Relaxed structures from a DFT study of As on Al's site near the interface of Al2O3 on cation-terminated In0.5Ga0.5As(001)

They can include metastable forms and reference structures, such as a clean host or a free molecule. Learned potentials proposed many of the starting structures, and made any amorphous part.

A periodic cell (Al115As97Ga56H4In56O196), relaxed in HSE06:
524
Lattice="11.849 11.7451 0 -11.849 11.7451 0 0.4268 0.5867 31.418" pbc="T T T"
In -5.338 5.628 0.043
Ga -2.77 3.139 0.095
O -3.978 10.595 0.126
O 7.85 10.586 0.129
In -11.389 11.851 0.078
In 0.435 11.919 0.056
Ga -2.773 14.905 0.121
In -5.352 17.354 0.084
Ga 2.652 3.294 0.246
Ga 2.585 15.126 0.19
In -0.397 18.269 0.185
In -0.435 6.623 0.282
In -5.714 11.793 0.467
In 6.139 11.811 0.484
Ga 8.963 9.247 0.807
Ga -2.878 9.282 0.841
Ga -8.945 9.164 0.869
Ga 2.875 9.215 0.87
As 4.38 4.717 1.55
As 4.38 16.487 1.516
As -1.587 4.715 1.659
As -4.207 13.544 1.67
As 7.653 13.555 1.675
As -1.592 16.472 1.672
As -4.302 7.458 1.754
As 1.543 7.479 1.831
As -10.166 13.398 1.835
As 1.676 13.456 1.797
As -4.316 19.202 1.763
As 1.534 19.185 1.799
As -1.302 10.785 1.883
As 10.534 10.753 1.865
As -7.416 10.618 2.022
As 4.426 10.641 2.025
In 0.054 3.215 3.115
In -5.918 14.997 3.1
In 0.043 14.97 3.129
In 5.926 15.018 3.078
Ga 3.109 6.087 3.2
Ga -2.827 12.102 3.239
Ga 9.031 12.096 3.229
Ga 3.111 17.832 3.191
Ga -2.946 6.072 3.258
In -5.836 8.952 3.285
In 6.003 8.963 3.284
In 0.081 9.123 3.314
Ga -2.951 17.83 3.267
In 0.08 20.838 3.285
Ga -8.836 12.082 3.409
Ga 3.007 12.125 3.384
As 1.697 4.622 4.63
As -4.203 10.521 4.634
As 7.645 10.525 4.629
As 1.701 16.371 4.633
As -1.52 1.828 4.71
As -4.312 4.617 4.693
As -7.494 7.585 4.736
As -1.531 7.574 4.682
As 4.352 7.592 4.736
As -7.377 13.532 4.731
As -1.526 13.578 4.72
As 4.473 13.553 4.72
As -4.312 16.362 4.699
As -1.531 19.319 4.688
As -10.162 10.514 4.78
As 1.697 10.553 4.779
In 0.116 6.118 6.111
Ga -2.873 9.063 6.149
Ga 8.973 9.068 6.149
In -5.797 11.978 6.133
In 6.047 11.986 6.122
In 0.116 17.861 6.115
In 0.059 0.294 6.151
Ga -2.908 3.213 6.191
Ga 3.05 3.211 6.169
In -5.85 6.124 6.168
In 5.993 6.127 6.167
Ga -8.807 9.067 6.236
Ga 3.041 9.082 6.229
In 0.056 12.048 6.161
Ga -2.909 14.963 6.201
Ga 3.051 14.961 6.173
As 1.685 1.732 7.625
As -1.495 4.677 7.611
As 4.408 4.666 7.643
As -4.245 7.605 7.623
As 1.67 7.581 7.639
As 7.6 7.607 7.62
As -7.404 10.546 7.636
As -1.513 10.535 7.617
As 10.333 10.541 7.614
As 4.448 10.55 7.634
As -4.24 13.447 7.646
As 1.689 13.479 7.632
As 7.607 13.45 7.641
As -1.494 16.422 7.618
As 4.416 16.409 7.647
As 1.672 19.318 7.648
In 0.082 3.195 9.095
Ga -2.851 6.142 9.081
Ga 3.051 6.125 9.105
In -5.834 9.065 9.11
In 0.066 9.056 9.09
In 6.012 9.064 9.112
Ga -8.788 12.011 9.09
Ga -2.866 11.982 9.11
Ga 3.06 12.004 9.095
Ga 8.98 11.988 9.109
In -5.837 14.934 9.097
In 0.083 14.937 9.099
In 6.014 14.929 9.102
Ga -2.857 17.888 9.078
Ga 3.058 17.864 9.106
In 0.063 20.804 9.083
As -4.213 4.67 10.54
As -10.175 10.527 10.527
As 1.678 10.518 10.539
As -4.216 16.412 10.538
As 1.67 4.676 10.565
As -1.492 7.575 10.589
As 4.435 7.561 10.571
As -4.227 10.511 10.58
As 7.621 10.515 10.576
As -1.487 13.442 10.571
As -7.426 13.473 10.569
As 4.43 13.458 10.574
As 10.36 13.452 10.572
As 1.682 16.412 10.561
As -1.497 19.325 10.575
As 4.435 19.313 10.569
Ga 3.046 3.213 12.008
In -5.774 6.135 12.046
Ga -2.879 9.021 12.048
Ga 3.028 9.024 11.985
Ga 8.964 9.02 12.039
In -5.79 12.03 12.027
In 6.058 12.013 12.043
In 11.953 11.97 12.045
Ga -2.848 14.947 12.005
Ga 3.046 14.937 12.004
Ga 8.999 14.954 12.012
Ga 3.022 20.782 11.971
In 0.118 6.131 12.093
In 6.072 6.125 12.055
In 0.099 11.96 12.051
In 0.118 17.875 12.06
As -7.435 10.493 13.369
As 4.441 10.453 13.389
As 1.678 1.76 13.471
As -1.475 4.627 13.538
As 4.452 4.642 13.474
As -1.52 10.474 13.505
As 10.333 10.478 13.481
As -4.203 13.522 13.489
As 1.684 13.486 13.476
As 7.65 13.523 13.492
As -1.448 16.361 13.503
As 4.455 16.387 13.452
As 1.678 19.381 13.536
As -4.202 7.569 13.588
As 1.702 7.619 13.567
As -4.193 19.309 13.575
Ga 3.082 11.93 14.777
Ga -8.763 11.975 14.79
In -5.859 9.129 14.919
Ga -2.841 12.019 14.92
Ga 9.003 11.995 14.909
Ga 3.114 17.875 14.886
In 0.075 3.14 15.048
Ga 3.162 6.144 14.954
In -0.003 9 15.05
In 5.998 9.074 14.967
In -5.841 14.934 14.995
In 0.065 14.865 15.039
In 6.007 14.942 14.979
Ga -2.813 17.765 15.011
In -0.024 20.744 15.044
Ga -2.826 6.043 15.058
As 1.645 10.634 16.281
As 7.475 10.74 16.323
As -4.398 10.761 16.335
As -7.305 13.206 16.337
As 4.533 13.219 16.297
As 1.851 16.331 16.328
As 1.599 22.425 16.258
As 1.843 4.596 16.358
As 4.476 19.316 16.405
As 4.572 7.504 16.51
As -1.461 13.308 16.522
As 10.394 13.298 16.505
As -4.164 16.294 16.468
As 7.648 16.285 16.531
As -1.451 19.153 16.625
As -1.457 7.438 16.652
Ga 2.894 8.957 17.539
Ga -3.085 9.113 17.525
Ga 8.804 9.091 17.528
Ga 2.836 20.755 17.5
Ga -8.767 14.6 17.644
Ga 3.116 14.624 17.632
In -5.433 6.456 17.788
In 0.511 6.05 18.035
In 0.472 12.216 18.038
Ga -3.007 14.593 17.989
Ga 8.894 14.559 17.992
In 0.544 17.793 17.999
In -5.316 18.089 17.991
In -11.397 12.224 18.075
O 1.567 7.817 18.247
O 1.49 19.625 18.193
In -5.788 12.152 18.335
In 6.045 12.22 18.259
O -4.466 8.162 18.404
O 7.407 8.186 18.447
O 1.597 2.162 18.592
O 1.613 13.93 18.557
O -4.001 13.238 18.919
O 7.855 13.265 18.935
O 4.369 15.109 18.935
H -2.174 3.719 18.991
O -7.618 15.013 19.027
H -2.188 15.451 18.996
O -9.091 9.919 19.145
O 8.841 10.239 19.097
O 2.742 9.924 19.158
O -3.087 10.151 19.156
O 5.662 10.408 19.444
O 3.434 17.8 19.53
O 3.915 6.163 19.622
Al 7.197 9.521 19.631
O -7.561 12.407 19.623
O 4.228 12.51 19.597
O -5.354 16.794 19.579
O 0.819 4.742 19.714
O -6.14 10.242 19.673
O 0.718 16.486 19.693
Al 1.227 20.451 19.709
Al 1.271 8.662 19.755
Al -4.634 9.314 19.759
Al -7.027 16.462 19.8
Al 4.625 16.605 19.787
O 6.114 17.595 19.795
O -0.365 9.359 19.859
O -0.178 11.8 19.945
O -0.385 21.136 19.872
O 11.694 11.835 20.007
Al 1.166 14.798 20.025
Al 1.2 3.042 20.07
Al -7.857 10.742 20.142
Al -1.632 10.677 20.129
Al 10.237 10.741 20.142
Al 3.967 10.824 20.087
O 0.18 7.166 20.599
Al -7.512 13.954 20.618
Al 4.373 14.029 20.573
O 0.118 18.933 20.624
Al -3.807 13.23 20.74
O -0.331 2.596 20.808
Al 8.061 13.277 20.758
O -0.34 14.306 20.787
O -5.572 13.897 20.901
O 6.301 13.979 20.889
O 2.466 8.291 21.048
Al 3.186 18.578 21.018
O 2.369 20.08 21.024
Al 3.365 6.821 21.084
O -2.228 12.279 21.109
O 2.611 14.766 21.052
O 2.596 2.945 21.153
Al 0.609 5.624 21.219
O -4.608 8.239 21.204
O 7.265 8.968 21.212
O 9.643 12.352 21.164
Al 0.528 17.372 21.188
Al -5.593 6.735 21.36
Al -0.81 8.445 21.413
O -7.068 15.734 21.448
O 4.79 15.802 21.379
Al -0.808 20.248 21.449
O -2.226 9.651 21.492
O -3.253 14.854 21.475
O 8.606 14.919 21.48
O 9.747 9.824 21.606
Al -0.386 12.637 21.604
As 6.422 6.85 21.721
Al 11.456 12.697 21.68
O -8.636 10.659 21.831
O 3.238 10.671 21.819
Al -1.502 3.377 21.912
O 2.275 5.666 21.939
O -4.453 11.907 21.903
O 7.404 11.994 21.928
Al -1.527 15.07 21.889
Al -5.128 15.43 21.864
Al 6.752 15.463 21.888
O 2.174 17.441 21.991
O 4.623 18.702 22.018
O -0.858 16.73 22.125
O -0.789 5.002 22.162
O -7.517 12.944 22.205
O 4.332 13.022 22.178
O 4.672 6.975 22.282
O 6.999 17.205 22.34
Al 8.482 8.778 22.422
O -10.579 12.705 22.435
O 1.286 12.72 22.366
Al 3.113 15.866 22.426
Al 3.156 4.115 22.475
O -1.917 7.446 22.471
Al -3.335 8.596 22.514
O 0.426 9.135 22.534
Al 2.256 9.275 22.515
O -1.979 19.278 22.492
Al 2.224 21.045 22.496
Al -5.818 12.829 22.578
Al 6.021 12.884 22.58
O -4.946 17.064 22.594
O 0.416 20.901 22.598
Al -2.813 11.473 22.772
Al 9.038 11.507 22.796
Al 2.909 12.165 22.804
Al -8.954 12.142 22.851
O -0.93 11.497 23.045
O -0.801 2.389 23.225
O 7.267 7.582 23.17
O 10.893 11.552 23.209
O -0.807 14.124 23.217
O -5.278 14.419 23.332
O 6.564 14.48 23.341
Al -1.526 17.821 23.367
Al -1.478 6.066 23.454
O 1.652 3.819 23.64
O 1.631 15.525 23.582
O 2.923 8.146 23.746
O -3.273 9.979 23.7
O 4.178 16.546 23.702
O 2.988 19.944 23.681
Al 1.098 2.129 23.808
O 4.189 4.803 23.805
O -4.216 7.693 23.839
O 8.489 9.983 23.764
Al 0.022 10.287 23.835
Al 1.058 13.842 23.764
Al 3.842 18.354 23.803
O -2.969 12.898 23.922
O 8.859 12.936 23.946
Al 0.017 22.046 23.895
Al -4.433 5.975 24.003
Al 3.861 6.611 23.995
O 1.838 10.388 24.121
O 1.859 22.171 24.136
O -2.791 5.179 24.212
O 2.814 13.097 24.343
O -2.768 16.995 24.267
Al -4.417 17.911 24.279
O -0.045 6.402 24.448
O -5.635 12.192 24.368
O 6.185 12.249 24.372
O -9.014 13.101 24.377
O -0.054 18.195 24.357
Al -4.472 13.508 24.566
Al 7.364 13.556 24.578
Al 1.21 16.882 24.661
Al 1.228 5.151 24.773
O 5.274 18.558 24.79
O 5.34 6.892 24.92
Al -1.512 13.411 24.852
Al 10.355 13.4 24.855
Al -3.64 8.954 25.113
Al 2.578 20.867 25.124
O 0.28 1.499 25.236
Al 2.401 9.048 25.171
Al 8.02 9.159 25.226
O -0.792 9.579 25.233
O 0.263 13.222 25.21
Al 5.095 16.51 25.237
O 6.872 16.573 25.22
O 2.618 17.741 25.224
O -0.846 21.176 25.231
O 2.646 6 25.343
Al -6.705 16.392 25.29
O -4.954 16.571 25.322
O -5.452 9.552 25.409
O -3.445 19.153 25.43
O 6.29 9.612 25.498
O -2.354 7.582 25.567
Al -0.125 19.562 25.615
Al -3.256 4.143 25.708
Al -0.428 7.795 25.722
O -1.601 15.082 25.741
Al -3.264 15.875 25.706
O -1.584 3.343 25.785
Al -6.393 8.166 25.917
Al -5.741 11.24 25.852
Al 6.025 11.335 25.868
Al -8.116 13.241 25.901
Al 3.686 13.31 25.871
O -3.988 14.252 26.039
O -7.153 14.782 26.007
O 4.642 14.86 25.954
Al 5.348 8.216 26.089
O 7.85 14.278 26.056
O 1.398 20.172 26.201
O 1.059 4.325 26.336
O 1.243 8.346 26.269
O -8.018 8.82 26.289
O 3.698 8.85 26.33
O -2.071 12.25 26.264
O 9.768 12.222 26.264
O 0.98 16.149 26.259
O -7.25 11.821 26.534
O 4.55 11.913 26.557
O -3.229 9.71 26.709
Al -1.54 10.52 26.698
Al 10.313 10.509 26.746
Al 0.764 1.061 26.835
O 8.64 9.699 26.773
Al 0.741 12.82 26.825
O 4.532 17.173 26.911
Al -2.714 18.488 26.933
O -0.904 18.573 26.857
O 4.557 5.36 26.962
Al -0.443 15.41 27.034
Al 2.601 16.923 26.98
O 0.271 22.917 27.032
Al -0.408 3.659 27.09
Al 2.643 5.128 27.066
O -0.696 6.576 27.058
Al -2.457 6.664 27.065
O -5.258 7.482 27.121
O 0.266 11.204 27.071
O -9.431 13.239 27.133
O 2.381 13.311 27.105
O -4.886 12.056 27.216
O 6.936 12.085 27.223
O -3.103 5.05 27.253
O 6.49 7.536 27.28
Al -3.371 13.025 27.343
O -3.068 16.797 27.255
Al 8.477 13.037 27.354
Al 2.653 19.887 27.627
Al 2.56 8.128 27.665
Al 4.835 15.476 27.713
Al -6.968 15.416 27.771
O -0.284 2.063 27.87
O -0.286 13.852 27.856
O 1.82 18.278 27.885
O 1.915 6.463 28.03
Al -4.198 8.85 28.048
Al 7.601 8.848 28.133
O 3.123 3.813 28.232
Al 5.558 6.328 28.235
O -1.012 9.484 28.226
O 3.069 15.63 28.16
Al 5.609 18.097 28.156
O -1.004 21.239 28.241
Al 0.122 18.038 28.259
Al -6.415 12.121 28.361
Al 5.401 12.205 28.388
O -3.008 19.238 28.446
Al 0.253 6.198 28.463
O -2.968 7.477 28.474
O 4.124 7.582 28.471
O -5.774 9.704 28.468
O -6.922 13.845 28.495
O 4.879 13.921 28.48
O -3.008 14.426 28.512
O 8.802 14.42 28.523
O -5.555 16.367 28.515
O 6.271 16.383 28.457
O 4.151 19.296 28.469
O 6.065 9.744 28.556
Al 0.352 10.474 28.644
O -0.172 16.325 28.579
Al 0.391 22.194 28.623
O -0.099 4.486 28.692
O 1.939 9.578 28.734
Al 3.049 13.778 28.742
Al -3.799 15.984 28.725
Al 8.013 15.972 28.713
O 1.982 21.303 28.696
O -2.616 12.075 28.816
O 9.233 12.062 28.819
Al -8.754 13.706 28.771
O -8.118 11.909 29.144
O 3.696 11.971 29.15
Al -1.326 13.228 29.203
Al 10.564 13.162 29.226
Al -1.851 20.224 29.449
Al -1.84 8.488 29.462
Al -6.643 8.57 29.457
Al 5.164 8.577 29.489
O -3.391 9.517 29.523
O 8.462 9.523 29.556
O -0.457 18.929 29.595
O -0.419 7.182 29.691
O -0.114 11.846 29.719
O -0.083 23.537 29.713
O -5.664 7.115 29.776
Al -8.802 10.493 29.781
Al 3.017 10.54 29.779
Al -3.77 11.173 29.782
Al 8.05 11.184 29.786
O -5.325 12.039 29.842
O 6.52 12.108 29.846
O 1.726 2.128 29.924
O 6.103 7.102 29.859
O 1.691 13.979 29.894
Al 0.584 15.373 29.946
Al 0.637 3.527 30.027
O -3.547 4.742 30.438
O -0.984 14.504 30.53
O -3.533 16.502 30.452
O -0.97 2.679 30.565
O -7.66 9.394 30.6
O 4.147 9.434 30.607
H 4.066 15.128 30.614
H -7.713 14.993 30.698
O 1.416 16.491 31.013
O 1.485 4.632 31.078
O -1.385 8.821 31.182
O -1.389 20.502 31.175
O -9.7 10.791 31.255
O 2.13 10.856 31.262
